Computed values

Task: estimate the DFT (LDA) result for Sr2HgGe (Fm-3m).
Answer: lowest Γ-point phonon frequency excluding acoustic modes (imaginary reported as negative) 60.36 1/cm

Q: What does DFT-r2SCAN give for ullmannite-type IrSbSe?
A: The a-axis length is 6.229 Å, the ρ_calc is 10.80 g/cc, the mean nearest-neighbor separation is 2.582 Å and the mean Sb–neighbor distance (4 nearest neighbors) is 2.615 Å.
Measurements on it find a = 6.184 Å (pyrite type, 298 K, ordered) and a density of 11.04 g/cm³ (pyrite type, 298 K, ordered, X-ray density).

Task: estimate the r²SCAN+rVV10 result for CoPdGe4 (R-3m) (biaxially strained by -2% in the (0001) plane).
Answer: average volume per atom 16 Å³ per atom

Task: estimate the DFT-r2SCAN result for α-tungsten(VI) oxide (P4/nmm).
Answer: a-axis length 5.301 Å, lattice parameter c 3.969 Å, ρ_calc 6.904 g/cc, mean nearest-neighbor separation 1.817 Å and nearest-neighbor distance averaged over O atoms 1.843 Å
Experiment gives it a = 5.25, c = 3.915 Å (tetragonal, above 700 °C). Experiment gives WO3 (P21/c) a density of 7.16 g/cm³ (crystalline, approximate).

Q: What does DFT-HSE06 give for ordered ScSe0.5Te0.5 (R-3m)?
A: The bulk modulus B is 78 GPa.

Q: What does DFT-HSE06 give for AlB2-type tungsten diboride?
A: The electronic DOS in a window of about ±0.4 eV centered on the Fermi energy is 0.364 states/eV per atom.

Q: What does DFT-PBEsol give for Ca2PbSe3 (P-3m1)?
A: The n∞ (orientational average) is 2.793.

Task: estimate the r²SCAN+rVV10 result for TiPdNiIn (F-43m).
Answer: average volume per atom 15 Å³ per atom

Task: estimate the GFN1-xTB (tight binding) result for ordered Ge0.75Si0.25 (Pmma) ((010) plane strained biaxially by +3%, remaining dimensions unchanged).
Answer: lowest Γ-point phonon frequency excluding acoustic modes (imaginary reported as negative) 57.78 1/cm

Task: estimate the DFT-HSE06 result for GaY2ScN4 (Cm) (remark: without LO-TO splitting).
Answer: highest phonon wavenumber at q = 0 (without LO–TO splitting) 627 1/cm

Task: estimate the rVV10 result for Hf3Se3S2Te (P1).
Answer: enthalpy of formation -1.3 eV atom⁻¹

Task: estimate the r²SCAN+rVV10 result for Hf2TeSe4S2 (C2).
Answer: enthalpy of formation -1.1 eV atom⁻¹